DFT results

When the complex formed by a H interstitial defect and Mo substituting for W in tungstenite (tungsten(IV) sulfide) (space group P63/mmc, hexagonal) (2H polytype, at the measured lattice, charge -1, atom: Mo with 6 S at 2.37 to 2.73 Å, part of the defect) is calculated with PBEsol ΔSCF on r2SCAN geometries (remark: such values missed their lab check, which had only other elements), the Mo 3d binding energy minus that of molybdenum substituting for tungsten in charge state 0 is -1.12 eV.
When a Mo atom (bonded to 5 S at 2.35 to 2.40 Å; 2.4 Å from the defect's centre; 3.0 Å into the monolayer MoS2 from the other interface) at an S vacancy (charge -1; spin moment 1 μB; 1.5 Å into the monolayer MoS2 from the interface) in a stack of 1L MoS2 covered by amorphous HfO2 is calculated with r2SCAN ΔSCF on HSE06+D3(BJ) geometries (remark: atoms' shifts narrowly missed their lab check; one small model of the interface; the mean of any spin-split line), the Mo 3d binding energy shift with respect to the same atom without the defect is -0.84 eV.
When a Mo atom (bonded to 1 O at 2.08 Å, 1 H at 2.13 Å and 6 Mo at 2.58 to 3.20 Å; bonded to the added H; in the electrode's outer plane) at H on O's site (1.0 Å outside the electrode's outer plane) in a stack of Mo(110)–amorphous Al2O3–Mo(110) junction with O added at an areal density of 6.2 nm⁻² is calculated with LAK ΔSCF on r2SCAN geometries (remark: atoms' shifts narrowly missed their lab check; one small model of the interface; the stack has a lower, rebuilt form), the Mo 3d binding energy shift with respect to the same atom without the defect is -0.19 eV.
We ran HSE06 ΔSCF on HSE06+D3(BJ) geometries on a Mo atom (bonded to 5 S at 2.37 to 2.39 Å; 2.4 Å from the defect's centre; 2.9 Å into the monolayer MoS2 from the other interface) at an S vacancy (charge -2; spin moment 2 μB; 1.6 Å into the monolayer MoS2 from the interface) in a stack of 1L MoS2 covered by amorphous Al2O3 (remark: atoms' shifts narrowly missed their lab check; one small model of the interface; the mean of any spin-split line) and found that its ΔEB(Mo 3d) relative to the mean defect-free monolayer MoS2 line is -1.68 eV.